- germanium–bromine neutral-atom pair in isolation, lowest of the calculated electronic states: scalar-relativistic r2SCAN highest occupied orbital energy (0.25 Å apart) -2.89 eV, highest occupied orbital energy (0.3 Å apart) -2.21 eV, highest occupied orbital energy (0.35 Å apart) -3.07 eV, highest occupied orbital energy (0.4 Å apart) -5.55 eV, highest occupied orbital energy (0.45 Å apart) -3.79 eV, highest occupied orbital energy (0.5 Å apart) -2.73 eV
- titanium–selenium neutral-atom pair in isolation, lowest of the calculated electronic states: scalar-relativistic r2SCAN highest occupied orbital energy (1.2 Å apart) -3.39 eV, highest occupied orbital energy (1.3 Å apart) -3.08 eV, highest occupied orbital energy (1.4 Å apart) -3.83 eV, highest occupied orbital energy (1.5 Å apart) -3.76 eV, highest occupied orbital energy (1.6 Å apart) -3.76 eV, highest occupied orbital energy (1.8 Å apart) -4.11 eV
- lithium–tantalum neutral-atom pair in isolation, lowest of the calculated electronic states: scalar-relativistic r2SCAN highest occupied orbital energy (0.125 Å apart) -4.27 eV, highest occupied orbital energy (0.15 Å apart) -5.02 eV, highest occupied orbital energy (0.2 Å apart) -5.01 eV, highest occupied orbital energy (0.25 Å apart) -5.07 eV, highest occupied orbital energy (0.3 Å apart) -5.15 eV, highest occupied orbital energy (0.35 Å apart) -5.23 eV
- an isolated pair of neutral Ir and Tl atoms, lowest electronic state found: scalar-relativistic r2SCAN highest occupied orbital energy (1 Å apart) -6.66 eV, highest occupied orbital energy (1.1 Å apart) -6.27 eV, highest occupied orbital energy (1.2 Å apart) -5.84 eV, highest occupied orbital energy (1.3 Å apart) -5.60 eV, highest occupied orbital energy (1.4 Å apart) -5.33 eV, highest occupied orbital energy (1.5 Å apart) -5.13 eV
- fluorine–strontium neutral-atom pair in isolation, lowest of the calculated electronic states: scalar-relativistic r2SCAN highest occupied orbital energy (1 Å apart) -2.43 eV, highest occupied orbital energy (1.1 Å apart) -2.46 eV, highest occupied orbital energy (1.2 Å apart) -2.52 eV, highest occupied orbital energy (1.3 Å apart) -2.59 eV, highest occupied orbital energy (1.4 Å apart) -2.67 eV, highest occupied orbital energy (1.5 Å apart) -2.78 eV
- an isolated pair of neutral Ar and Hf atoms, lowest electronic state found: scalar-relativistic r2SCAN highest occupied orbital energy (3.5 Å apart) -3.67 eV
- nitrogen–technetium neutral-atom pair in isolation, lowest of the calculated electronic states: scalar-relativistic r2SCAN highest occupied orbital energy (1 Å apart) -3.64 eV, highest occupied orbital energy (1.1 Å apart) -3.91 eV, highest occupied orbital energy (1.2 Å apart) -4.20 eV, highest occupied orbital energy (1.3 Å apart) -4.46 eV, highest occupied orbital energy (1.4 Å apart) -4.54 eV
- scandium–nickel neutral-atom pair in isolation, lowest of the calculated electronic states: scalar-relativistic r2SCAN highest occupied orbital energy (1.1 Å apart) -3.02 eV, highest occupied orbital energy (1.2 Å apart) -2.99 eV, highest occupied orbital energy (1.3 Å apart) -2.93 eV, highest occupied orbital energy (1.4 Å apart) -3.28 eV, highest occupied orbital energy (1.5 Å apart) -3.33 eV, highest occupied orbital energy (1.6 Å apart) -3.37 eV
- an isolated pair of neutral Ca and Zr atoms, lowest electronic state found: scalar-relativistic r2SCAN highest occupied orbital energy (0.25 Å apart) -3.61 eV, highest occupied orbital energy (0.3 Å apart) -4.32 eV, highest occupied orbital energy (0.35 Å apart) -4.65 eV, highest occupied orbital energy (0.4 Å apart) -3.71 eV, highest occupied orbital energy (0.45 Å apart) -3.77 eV, highest occupied orbital energy (0.5 Å apart) -4.04 eV
- technetium–antimony neutral-atom pair in isolation, lowest of the calculated electronic states: scalar-relativistic r2SCAN highest occupied orbital energy (1.4 Å apart) -3.80 eV, highest occupied orbital energy (1.5 Å apart) -4.08 eV, highest occupied orbital energy (1.6 Å apart) -4.09 eV, highest occupied orbital energy (1.8 Å apart) -3.96 eV, highest occupied orbital energy (2 Å apart) -3.94 eV, highest occupied orbital energy (2.2 Å apart) -4.05 eV
- titanium–niobium neutral-atom pair in isolation, lowest of the calculated electronic states: scalar-relativistic r2SCAN highest occupied orbital energy (2 Å apart) -3.73 eV
- helium–nitrogen neutral-atom pair in isolation, lowest of the calculated electronic states: scalar-relativistic r2SCAN highest occupied orbital energy (0.05 Å apart) -10.74 eV, highest occupied orbital energy (0.07 Å apart) -10.55 eV, highest occupied orbital energy (0.1 Å apart) -10.13 eV, highest occupied orbital energy (0.125 Å apart) -9.75 eV, highest occupied orbital energy (0.15 Å apart) -9.43 eV, highest occupied orbital energy (0.2 Å apart) -8.97 eV
- hydrogen–selenium neutral-atom pair in isolation, lowest of the calculated electronic states: scalar-relativistic r2SCAN highest occupied orbital energy (0.6 Å apart) -6.67 eV, highest occupied orbital energy (0.7 Å apart) -6.49 eV, highest occupied orbital energy (0.8 Å apart) -6.37 eV, highest occupied orbital energy (0.9 Å apart) -6.29 eV, highest occupied orbital energy (1 Å apart) -6.23 eV, highest occupied orbital energy (1.1 Å apart) -6.18 eV
- an isolated pair of neutral Sc and Xe atoms, lowest electronic state found: scalar-relativistic r2SCAN highest occupied orbital energy (0.6 Å apart) -3.47 eV, highest occupied orbital energy (0.7 Å apart) -2.49 eV, highest occupied orbital energy (0.8 Å apart) -2.93 eV, highest occupied orbital energy (0.9 Å apart) -3.25 eV, highest occupied orbital energy (1 Å apart) -3.63 eV, highest occupied orbital energy (1.1 Å apart) -4.12 eV
- hydrogen–germanium neutral-atom pair in isolation, lowest of the calculated electronic states: scalar-relativistic r2SCAN highest occupied orbital energy (0.6 Å apart) -5.62 eV, highest occupied orbital energy (0.7 Å apart) -5.08 eV, highest occupied orbital energy (0.8 Å apart) -4.91 eV, highest occupied orbital energy (0.9 Å apart) -4.79 eV, highest occupied orbital energy (1 Å apart) -4.71 eV, highest occupied orbital energy (1.1 Å apart) -4.66 eV
- rubidium–yttrium neutral-atom pair in isolation, lowest of the calculated electronic states: scalar-relativistic r2SCAN highest occupied orbital energy (0.7 Å apart) -3.47 eV, highest occupied orbital energy (0.8 Å apart) -3.41 eV, highest occupied orbital energy (0.9 Å apart) -3.19 eV, highest occupied orbital energy (1 Å apart) -3.42 eV, highest occupied orbital energy (1.1 Å apart) -3.44 eV, highest occupied orbital energy (1.2 Å apart) -3.73 eV
- neon–magnesium neutral-atom pair in isolation, lowest of the calculated electronic states: scalar-relativistic r2SCAN highest occupied orbital energy (2.4 Å apart) -4.52 eV, highest occupied orbital energy (2.6 Å apart) -4.60 eV, highest occupied orbital energy (2.8 Å apart) -4.67 eV, highest occupied orbital energy (3 Å apart) -4.72 eV, highest occupied orbital energy (3.25 Å apart) -4.76 eV
- iridium–gold neutral-atom pair in isolation, lowest of the calculated electronic states: scalar-relativistic r2SCAN highest occupied orbital energy (1.6 Å apart) -4.70 eV, highest occupied orbital energy (1.8 Å apart) -4.86 eV, highest occupied orbital energy (2 Å apart) -4.74 eV, highest occupied orbital energy (2.2 Å apart) -4.94 eV, highest occupied orbital energy (2.4 Å apart) -5.09 eV
- lutetium–tungsten neutral-atom pair in isolation, lowest of the calculated electronic states: scalar-relativistic r2SCAN highest occupied orbital energy (0.4 Å apart) -2.62 eV, highest occupied orbital energy (0.45 Å apart) -3.49 eV, highest occupied orbital energy (0.5 Å apart) -1.97 eV, highest occupied orbital energy (0.6 Å apart) -5.18 eV, highest occupied orbital energy (0.7 Å apart) -5.55 eV, highest occupied orbital energy (0.8 Å apart) -5.62 eV
- vanadium–antimony neutral-atom pair in isolation, lowest of the calculated electronic states: scalar-relativistic r2SCAN highest occupied orbital energy (0.25 Å apart) -2.83 eV, highest occupied orbital energy (0.3 Å apart) -5.36 eV, highest occupied orbital energy (0.35 Å apart) -5.46 eV, highest occupied orbital energy (0.4 Å apart) -5.41 eV, highest occupied orbital energy (0.45 Å apart) -5.29 eV, highest occupied orbital energy (0.5 Å apart) -5.57 eV
- nitrogen–cadmium neutral-atom pair in isolation, lowest of the calculated electronic states: scalar-relativistic r2SCAN highest occupied orbital energy (1 Å apart) -5.79 eV, highest occupied orbital energy (1.1 Å apart) -5.91 eV, highest occupied orbital energy (1.2 Å apart) -5.94 eV, highest occupied orbital energy (1.3 Å apart) -5.85 eV, highest occupied orbital energy (1.4 Å apart) -5.67 eV, highest occupied orbital energy (1.5 Å apart) -5.45 eV
- an isolated pair of neutral O and Au atoms, lowest electronic state found: scalar-relativistic r2SCAN highest occupied orbital energy (0.5 Å apart) -5.66 eV, highest occupied orbital energy (0.6 Å apart) -5.02 eV, highest occupied orbital energy (0.7 Å apart) -4.81 eV, highest occupied orbital energy (0.8 Å apart) -4.64 eV, highest occupied orbital energy (0.9 Å apart) -4.44 eV, highest occupied orbital energy (1 Å apart) -4.36 eV
- lithium–nitrogen neutral-atom pair in isolation, lowest of the calculated electronic states: scalar-relativistic r2SCAN highest occupied orbital energy (1.2 Å apart) -4.66 eV, highest occupied orbital energy (1.3 Å apart) -4.35 eV, highest occupied orbital energy (1.4 Å apart) -4.09 eV, highest occupied orbital energy (1.5 Å apart) -3.86 eV
- technetium–tin neutral-atom pair in isolation, lowest of the calculated electronic states: scalar-relativistic r2SCAN highest occupied orbital energy (1.4 Å apart) -3.90 eV, highest occupied orbital energy (1.5 Å apart) -3.88 eV, highest occupied orbital energy (1.6 Å apart) -4.11 eV, highest occupied orbital energy (1.8 Å apart) -3.96 eV, highest occupied orbital energy (2 Å apart) -4.38 eV, highest occupied orbital energy (2.2 Å apart) -4.64 eV